Calculated properties

binary-encounter-Bethe (BEB) theory on Hartree-Fock orbitals with an ωB97M-V threshold predicts that gaseous Si(CH2tBu)(OMe)3 (name: trimethoxy(neopentyl)silane) (remark: not checked against measurements) has a peak total electron-impact ionization cross section of 27.9 Å² and an electron energy at the peak of the ionization cross section of 81 eV.
binary-encounter-Bethe (BEB) theory on Hartree-Fock orbitals with an ωB97M-V threshold predicts that gaseous BCl3(PMe3) (name: trichloro(trimethylphosphine)boron) (remark: not checked against measurements) has a peak total electron-impact ionization cross section of 22.6 Å² and an electron energy at the peak of the ionization cross section of 72 eV.
binary-encounter-Bethe (BEB) theory on Hartree-Fock orbitals with an ωB97M-V threshold gives gaseous SnCl2(C2H4) (name: dichloro(ethylene)tin) (remark: not checked against measurements) a peak total electron-impact ionization cross section of 15.3 Å² and an electron energy at the peak of the ionization cross section of 66 eV.
binary-encounter-Bethe (BEB) theory on Hartree-Fock orbitals with an ωB97M-V threshold predicts that gaseous SiF2(OMe) (name: difluoro(methoxo)silicon) (remark: not checked against measurements) has a peak total electron-impact ionization cross section of 8.10 Å² and an electron energy at the peak of the ionization cross section of 98 eV.
binary-encounter-Bethe (BEB) theory on Hartree-Fock orbitals with an ωB97M-V threshold predicts that gaseous SiCl2 (name: silicon dichloride) has a peak total electron-impact ionization cross section of 9.33 Å².
binary-encounter-Bethe (BEB) theory on Hartree-Fock orbitals with an ωB97M-V threshold gives gaseous RuOCl (name: chlorooxoruthenium) (remark: not checked against measurements; its ionization threshold is unsure; Hartree-Fock's electronic state may differ from DFT's; a ground state's spin is unsure) a peak total electron-impact ionization cross section of 8.86 Å² and an electron energy at the peak of the ionization cross section of 82 eV.
binary-encounter-Bethe (BEB) theory on Hartree-Fock orbitals with an ωB97M-V threshold predicts that gaseous Co(acac) (name: (acetylacetonato)cobalt) (remark: not checked against measurements; Hartree-Fock's electronic state may differ from DFT's) has a peak total electron-impact ionization cross section of 15.8 Å² and an electron energy at the peak of the ionization cross section of 86 eV.
binary-encounter-Bethe (BEB) theory on Hartree-Fock orbitals with an ωB97M-V threshold predicts that gaseous Cr(PF3)2 (name: bis(trifluorophosphine)chromium) (remark: not checked against measurements; Hartree-Fock's electronic state may differ from DFT's) has a peak total electron-impact ionization cross section of 13.9 Å² and an electron energy at the peak of the ionization cross section of 108 eV.
binary-encounter-Bethe (BEB) theory on Hartree-Fock orbitals with an ωB97M-V threshold predicts that gaseous Rh(acac)(CO) (name: (acetylacetonato)(carbonyl)rhodium) (remark: not checked against measurements; Hartree-Fock's electronic state may differ from DFT's) has a peak total electron-impact ionization cross section of 22.0 Å² and an electron energy at the peak of the ionization cross section of 84 eV.
binary-encounter-Bethe (BEB) theory on Hartree-Fock orbitals with an ωB97M-V threshold predicts that gaseous Pt(PF3) (name: (trifluorophosphine)platinum) (remark: not checked against measurements; its ionization threshold is unsure; Hartree-Fock's electronic state may differ from DFT's) has a peak total electron-impact ionization cross section of 11.6 Å² and an electron energy at the peak of the ionization cross section of 91 eV.
binary-encounter-Bethe (BEB) theory on Hartree-Fock orbitals with an ωB97M-V threshold predicts that gaseous P(OH)3 (name: trihydroxyphosphine) (remark: not checked against measurements) has a peak total electron-impact ionization cross section of 7.89 Å² and an electron energy at the peak of the ionization cross section of 90 eV.
binary-encounter-Bethe (BEB) theory on Hartree-Fock orbitals with an ωB97M-V threshold predicts that gaseous ZrF2Cl (name: chlorodifluorozirconium) (remark: not checked against measurements; Hartree-Fock's electronic state may differ from DFT's) has a peak total electron-impact ionization cross section of 8.61 Å² and an electron energy at the peak of the ionization cross section of 88 eV.
binary-encounter-Bethe (BEB) theory on Hartree-Fock orbitals with an ωB97M-V threshold gives gaseous FeCp2 (name: bis(cyclopentadienyl)iron) (remark: not checked against measurements; its ionization threshold is unsure; Hartree-Fock's electronic state may differ from DFT's; may be too high, from the shift of the highest orbital) a peak total electron-impact ionization cross section of 29.2 Å² and an electron energy at the peak of the ionization cross section of 68 eV.
binary-encounter-Bethe (BEB) theory on Hartree-Fock orbitals with an ωB97M-V threshold predicts that gaseous NiCp2 (name: bis(cyclopentadienyl)nickel) (remark: not checked against measurements; its ionization threshold is unsure; Hartree-Fock's electronic state may differ from DFT's) has a peak total electron-impact ionization cross section of 24.1 Å² and an electron energy at the peak of the ionization cross section of 76 eV.
binary-encounter-Bethe (BEB) theory on Hartree-Fock orbitals with an ωB97M-V threshold predicts that gaseous Se(SMe)2 (name: bis(methanethiolato)selenium) (remark: not checked against measurements) has a peak total electron-impact ionization cross section of 17.2 Å² and an electron energy at the peak of the ionization cross section of 64 eV.
binary-encounter-Bethe (BEB) theory on Hartree-Fock orbitals with an ωB97M-V threshold gives gaseous LuI3 (name: lutetium triiodide) (remark: not checked against measurements; Hartree-Fock's electronic state may differ from DFT's) a peak total electron-impact ionization cross section of 18.8 Å² and an electron energy at the peak of the ionization cross section of 56 eV.